compound	case	functional	remark	energy above the polar Pca2_1 film [meV per formula unit]
antipolar Pbca phase of HfO2	epitaxial constraint: polar phase (001), biaxial strain -3%, orientation chosen by lowest energy for this phase	LDA	not checked against measurements	-98.2
barium-doped HfO2, antipolar orthorhombic phase (Pbca), 3.12% of cation sites doped, 1.56% of oxygen sites vacant as compensation	ε_xx = ε_yy = -2% referred to the polar phase's (111) plane, this phase's own lowest-energy orientation, one SQS realization, Hf31BaO63	HSE06 on r²SCAN+rVV10 geometries	not checked against measurements	-29.4
Sr-doped monoclinic HfO2 (P21/c) with Sr on 3.12% of cation sites and charge-compensating vacancies on 1.56% of O sites	ε_xx = ε_yy = -1% referred to the polar phase's (001) plane, this phase's own lowest-energy orientation, one SQS realization, Hf31SrO63	r²SCAN+rVV10	not checked against measurements	-22.6
P42/nmc tetragonal ZrO2, Ca on 3.12% of cation sites, compensating O vacancies on 1.56% of O sites	ε_xx = ε_yy = -1% referred to the polar phase's (001) plane, this phase's own lowest-energy orientation, one SQS realization, Zr31CaO63	LDA	the same calculation in r2SCAN+rVV10 missed its lab check	-3.2
scandium-doped Hf0.5Zr0.5O2, antipolar orthorhombic phase (Pbca), 6.25% of cation sites doped, 1.56% of oxygen sites vacant as compensation	ε_xx = ε_yy = 0% referred to the polar phase's (001) plane, this phase's own lowest-energy orientation, one SQS realization, Hf15Zr15Sc2O63	HSE06 on r²SCAN+rVV10 geometries	not checked against measurements	-5.4
Ti-substituted Hf0.5Zr0.5O2 with the tetragonal P42/nmc structure and an Ti cation fraction of 6.25%	ε_xx = ε_yy = 0% referred to the polar phase's (001) plane, this phase's own lowest-energy orientation, one SQS realization, Hf15Zr15Ti2O64	PBEsol	the same calculation in r2SCAN+rVV10 missed its lab check	40.1
yttrium-doped Hf0.5Zr0.5O2, antipolar orthorhombic phase (Pbca), 6.25% of cation sites doped, 1.56% of oxygen sites vacant as compensation	ε_xx = ε_yy = 0% referred to the polar phase's (001) plane, this phase's own lowest-energy orientation, one SQS realization, Hf15Zr15Y2O63	PBEsol	not checked against measurements	-8.4
Ce-substituted HfO2 with the tetragonal P42/nmc structure and an Ce cation fraction of 6.25%	ε_xx = ε_yy = -2% referred to the polar phase's (001) plane, this phase's own lowest-energy orientation, one SQS realization, Hf30Ce2O64	LDA	the same calculation in r2SCAN+rVV10 missed its lab check	39.3
polar orthorhombic (Pca21) ZrO2 with Ba on 3.12% of the cation sites and compensating vacancies on 1.56% of the O sites	clamped to the polar phase's (111) plane at 0% biaxial strain, in its own lowest orientation, one quasi-random Zr31BaO63 cell	PBEsol	not checked against measurements	0.0